## Ta diffusion in bulk fcc Ir
r²SCAN results
remark: this method missed its lab check
migration barrier of the pair of substitutional Ta and a vacancy on Ir sites: 2.84 eV